{"formula": "4H-SiC", "sg": "P6_3mc, No. 186", "case": "substitutional molybdenum impurity at the carbon site, 4H polytype, hexagonal (h) C site, charge +2, Mo relaxed off the site, like an interstitial beside a vacancy, no free-carrier scattering, 1e20 defects/cm³, averaged over directions", "xc": "HSE06 (partly with r2SCAN force constants) + T-matrix and Boltzmann transport", "remark": "the same calculation in r2SCAN missed its lab check on dopants that give free carriers; the defect's scattering is probably a little low; from a small supercell, whose images affect the defect strongly", "phononic thermal conductivity kph at 200 K [W/m-K]": 191, "phononic thermal conductivity kph at 400 K [W/m-K]": 99.2, "phononic thermal conductivity kph at 600 K [W/m-K]": 73.3}
{"formula": "rhombohedral ZnInGaO4", "sg": "R3m, No. 160", "case": "substitutional germanium impurity at the gallium site, ordered model, charge +1, no free-carrier scattering, 1e20 defects/cm³, averaged over directions", "xc": "PBEsol (partly with r2SCAN force constants) + T-matrix and Boltzmann transport", "remark": "the same calculation in r2SCAN missed its lab check on dopants that give free carriers; the defect's scattering is probably a little low; the real, disordered material conducts heat much less well", "phononic thermal conductivity kph at 200 K [W/m-K]": 39.5, "phononic thermal conductivity kph at 400 K [W/m-K]": 15.9, "phononic thermal conductivity kph at 600 K [W/m-K]": 9.90}
{"formula": "wurtzite AlN", "case": "substitutional silicon impurity at the nitrogen site, charge -1, no free-carrier scattering, 1e20 defects/cm³, averaged over directions", "xc": "PBEsol (partly with r2SCAN force constants) + T-matrix and Boltzmann transport", "remark": "the same calculation in r2SCAN missed its lab check on dopants that give free carriers; the defect's scattering is probably a little low; the change in the bonds probably reaches beyond the atoms calculated", "phononic thermal conductivity kph at 200 K [W/m-K]": 176, "phononic thermal conductivity kph at 400 K [W/m-K]": 97.7, "phononic thermal conductivity kph at 600 K [W/m-K]": 70.4}
{"formula": "zincblende InP", "case": "substitutional selenium impurity at the phosphorus site, charge +1, no free-carrier scattering, 1e20 defects/cm³", "xc": "r2SCAN + T-matrix and Boltzmann transport", "remark": "this method missed its lab check on dopants that give free carriers; the defect's scattering is probably a little low", "phononic thermal conductivity kph at 200 K [W/m-K]": 49.3, "phononic thermal conductivity kph at 400 K [W/m-K]": 26.2, "phononic thermal conductivity kph at 600 K [W/m-K]": 17.2}